Calculated properties

non-crystalline Si3N4 with 4.3 surface NH2 and 4.3 surface NH per square nanometer, reaction C2H3O2* + H2O → AcOH + OH* at a full inhibitor layer of acetic acid (bound by AcOH + NH2* → C2H3O2* + NH3; 4.3 per nm²), slab cell with a surface area of 1.16 nm² by r²SCAN+rVV10 (remark: this method missed its lab check on layers' densities and losses; its edge-sharing tetrahedra may be unusually reactive; one patch of a glass that a learned potential made; the slab has a lower form) => reaction energy (from the separated reactants to the adsorbed products) -0.94 eV, reaction energy (from the separated reactants to the separated products) -0.06 eV, desorption energy of the gaseous product 0.88 eV
the gas-phase abstraction SiH(CH3)3 + OH → SiH(CH2)(CH3)2 + H2O by ωB97M-V//ωB97X-D3(BJ) (remark: this method missed its lab check on activation energies) => activation enthalpy at 298 K (from separated reactants, doublet path) 0.9 kJ/mol
cubic diamond (C), substitutional Mg (Mg_C), charge state -2 by r2SCAN => displacement of Mg from the lattice site 0.00 Å
clean W(110), reaction W-[C2H6Si]* + HfCl4 → W-HfCl3* + [C2H6Si]Cl* at a full inhibitor layer of dichlorodimethylsilane (bound by SiMe2Cl2 → SiC2H6* + 2 Cl*; 2.0 per nm²), slab cell with a surface area of 1.48 nm² by optB88-vdW//r²SCAN+rVV10 (remark: not checked against measurements; from a constrained structure, not a true saddle) => transition-state energy (relative to the separated reactants) 1.32 eV, activation barrier (from the adsorbed state) 2.47 eV